{"compound": "monoclinic Pb2Cl3F", "space_group": "P2/c, monoclinic", "method": "HSE06", "cell volume per atom [Å^3/atom]": 28.1}
{"compound": "hexagonal TaIrSi", "space_group": "P-62m, hexagonal", "method": "r²SCAN", "total magnetic moment per atom [μB/atom]": 0.00}
{"compound": "MgSnO3", "space_group": "C2/m", "method": "r²SCANh", "theoretical smallest direct band-gap energy Eg,dir [eV]": 3.39, "density [g/cm^3]": 5.23, "formation energy with respect to competing phases [meV atom⁻¹]": 80}
{"compound": "tetragonal K3Ir2O7", "space_group": "I4/mmm, tetragonal", "method": "r²SCAN", "formation enthalpy [eV per atom]": -1.18}
{"compound": "orthorhombic LiCrSe2", "space_group": "Pnma, orthorhombic", "method": "r²SCAN", "total magnetic moment per atom [μB/atom]": 0.00}
{"compound": "distorted trirutile CrTa2O6", "method": "r²SCAN+U+rVV10", "formation enthalpy [eV per atom]": -2.89}
{"compound": "Na2B2S5", "space_group": "C2/c", "method": "PBE", "formation enthalpy [eV per atom]": -0.72}
{"compound": "triclinic NiMn(OH)6", "space_group": "P1, triclinic", "method": "r²SCAN+U+rVV10", "maximum local moment m_max [Bohr magnetons]": 2.72, "net magnetization [T]": 0.60, "magnetic energy difference ΔE = E_other − EFM (lowest-energy other order) [meV per magnetic atom]": 2}